First-principles data

formula	symmetry	functional	result	experimental value
magnesium metaphosphate	C2	DFT-r2SCAN	low-frequency dielectric constant 4.6	-
ThPt	Cmcm	isotropic Eliashberg theory in PBEsol	isotropic Migdal–Eliashberg critical temperature 0.0 K	superconducting temperature = 0.44 K (B_f)